| Compound | Symmetry | Functional | Result |
|---|---|---|---|
| YAcW2N6 | C2/c, No. 15 | r²SCAN | W 5d electron count per atom (filled states) 3.5; normalized first moment of the occupied W 5d projected density of states about the VBM -3.62 eV; N 2p electron count per atom (filled states) 4.0; normalized first moment of the occupied N 2p projected density of states about the VBM -2.33 eV |
| Ba2Mg12Ag7 | P-6, No. 174 | r²SCAN | Ba 5p electron count per atom (filled states) 6.0; occupied Ba 5p band center relative to the Fermi level -13.95 eV; Ag 4d electron count per atom (filled states) 9.9; occupied Ag 4d band center relative to the Fermi level -5.23 eV |
| Rb3TlNp2Te6 | C2/m, No. 12 | r2SCAN+rVV10 | Np 5f electron count per atom (filled states) 4.0; occupied Np 5f band center relative to the Fermi level -0.86 eV; Te 5s electron count per atom (filled states) 1.7; occupied Te 5s band center relative to the Fermi level -10.09 eV; Te 5p electron count per atom (filled states) 4.6; occupied Te 5p band center relative to the Fermi level -1.64 eV |
| Y7SbS5 | Cmcm, No. 63 | r²SCAN | Y 4d electron count per atom (filled states) 2.2; Sb 5s electron count per atom (filled states) 1.5; occupied Sb 5s band center relative to the Fermi level -9.94 eV; Sb 5p electron count per atom (filled states) 3.8; occupied Sb 5p band center relative to the Fermi level -3.17 eV; S 3p electron count per atom (filled states) 4.6 |
| Zr5Ni4P4 | I4/m, No. 87 | r²SCAN | Zr 4d electron count per atom (filled states) 3.2; occupied Zr 4d band center relative to the Fermi level -2.40 eV; Ni 3d electron count per atom (filled states) 8.9; occupied Ni 3d band center relative to the Fermi level -2.18 eV; P 3p electron count per atom (filled states) 3.8; occupied P 3p band center relative to the Fermi level -4.71 eV |
| Ba3InCmS6 | R-3c, No. 167 | r2SCAN+rVV10 | number of electrons in occupied 5f states per curium atom 7.2; centroid of the occupied Cm 5f PDOS (VBM set to zero) -2.01 eV; S 3p electron count per atom (filled states) 5.1; normalized first moment of the occupied S 3p projected density of states about the VBM -1.47 eV |
| PbZnTi2O6 | C2/c, No. 15 | r²SCAN | Pb 6s electron count per atom (filled states) 1.9; normalized first moment of the occupied Pb 6s projected density of states about the VBM -5.43 eV; Pb 6p electron count per atom (filled states) 0.8; normalized first moment of the occupied Pb 6p projected density of states about the VBM -3.26 eV; Zn 3d electron count per atom (filled states) 9.9; normalized first moment of the occupied Zn 3d projected density of states about the VBM -4.72 eV |
| BaSr2Ga2Si2 | Immm, No. 71 | r²SCAN | Ba 5p electron count per atom (filled states) 6.0; occupied Ba 5p band center relative to the Fermi level -13.47 eV; Ga 4s electron count per atom (filled states) 1.2; occupied Ga 4s band center relative to the Fermi level -6.64 eV; Ga 4p electron count per atom (filled states) 2.6; occupied Ga 4p band center relative to the Fermi level -2.63 eV |
| C22H12F8N6NiO2 | P-1, No. 2 | r2SCAN+rVV10 | Ni 3d electron count per atom (filled states) 8.5; normalized first moment of the occupied Ni 3d projected density of states about the VBM -1.15 eV; C 2p electron count per atom (filled states) 2.3; normalized first moment of the occupied C 2p projected density of states about the VBM -5.97 eV; O 2p electron count per atom (filled states) 4.6; normalized first moment of the occupied O 2p projected density of states about the VBM -4.30 eV |
| Nd2As4O9 | P-1, No. 2 | r²SCAN | O 2p electron count per atom (filled states) 4.9; normalized first moment of the occupied O 2p projected density of states about the VBM -2.98 eV |
| LaAsSe | Pnma, No. 62 | r2SCAN+rVV10 | La 5d electron count per atom (filled states) 1.9; La 4f electron count per atom (filled states) 0.2; occupied La 4f band center relative to the Fermi level -1.59 eV; As 4s electron count per atom (filled states) 1.7; occupied As 4s band center relative to the Fermi level -10.31 eV; As 4p electron count per atom (filled states) 3.4 |
| Zr4Nb2C3Bi3 | C2/c, No. 15 | r²SCAN | Bi 6s electron count per atom (filled states) 1.7; occupied Bi 6s band center relative to the Fermi level -11.55 eV; Bi 6p electron count per atom (filled states) 3.4; occupied Bi 6p band center relative to the Fermi level -3.36 eV |
| RbCuMnS2 | I-4m2, No. 119 | r²SCAN | S 3p electron count per atom (filled states) 5.1; normalized first moment of the occupied S 3p projected density of states about the VBM -3.39 eV |
| Fe2(C2O4)(HPO4)2·2H2O | P-1, No. 2 | r2SCAN+U+rVV10 | Fe 3d electron count per atom (filled states) 5.6; normalized first moment of the occupied Fe 3d projected density of states about the VBM -5.51 eV; H 1s electron count per atom (filled states) 0.4; normalized first moment of the occupied H 1s projected density of states about the VBM -7.07 eV; C 2p electron count per atom (filled states) 1.8; normalized first moment of the occupied C 2p projected density of states about the VBM -6.29 eV |
| Li2CrP2O7 | P21 | r2SCAN+U | Cr 3d electron count per atom (filled states) 4.4; normalized first moment of the occupied Cr 3d projected density of states about the VBM -1.45 eV; P 3p electron count per atom (filled states) 1.0; normalized first moment of the occupied P 3p projected density of states about the VBM -7.34 eV; O 2p electron count per atom (filled states) 4.9; normalized first moment of the occupied O 2p projected density of states about the VBM -5.21 eV |
| Cs8Br3Cl4F | C2/m, No. 12 | r2SCAN+rVV10 | F 2p electron count per atom (filled states) 5.8; normalized first moment of the occupied F 2p projected density of states about the VBM -0.59 eV |